Crystal; Space group; Case; Functional; Result
Al2GaInO6; Cm; -3% biaxial strain in the (010) plane, other dimensions held; DFT-PBEsol; "mean nearest-neighbor separation 1.800 angstrom; shortest Ga–neighbor distance in the first coordination shell 1.926 angstrom; d_max from Ga to its first coordination shell 2.067 angstrom"
Ta3NbNi8; P3m1; +1.5% shear strain between [0001] and [1-100]; DFT-r2SCAN; "mean nearest-neighbor separation 2.477 angstrom; shortest Ni–neighbor distance in the first coordination shell 2.349 angstrom; d_max from Ni to its first coordination shell 2.408 angstrom"
TiTa2W3; P2/m; +2.4% biaxial strain in the (100) plane, other dimensions held; DFT-r2SCAN; "mean nearest-neighbor separation 2.789 angstrom; shortest W–neighbor distance in the first coordination shell 2.780 angstrom; d_max from W to its first coordination shell 3.293 angstrom"
TiCrCN; Pmmm; +1.5% shear strain between [010] and [001]; DFT-PBEsol; "mean nearest-neighbor separation 2.065 angstrom; shortest Cr–neighbor distance in the first coordination shell 2.065 angstrom; d_max from Cr to its first coordination shell 2.103 angstrom"
Sn4SSe2Te; Pm; on the lattice of Ge4SSe2Te; rev-vdW-DF2; "mean nearest-neighbor separation 2.716 angstrom; average distance from the Sn site to the atoms in its nearest-neighbour shell 2.744 angstrom"
GaIn2P2As; Imm2; +1.5% biaxial strain in the (001) plane, other dimensions held; DFT-PBE; "mean nearest-neighbor separation 2.543 angstrom; shortest In–neighbor distance in the first coordination shell 2.593 angstrom; d_max from In to its first coordination shell 2.663 angstrom"
1T-HfS2; P-3m1; +1.5% shear strain between [1-100] and [0001]; PBE+D3(BJ); "mean nearest-neighbor separation 2.535 angstrom; shortest S–neighbor distance in the first coordination shell 2.535 angstrom; d_max from S to its first coordination shell 2.537 angstrom"
Hf3SiO8; Fmm2; on the lattice of Hf3TiO8; DFT-PBEsol; "mean nearest-neighbor separation 1.894 angstrom; average Si-site bond length (4 nearest neighbors) 1.682 angstrom"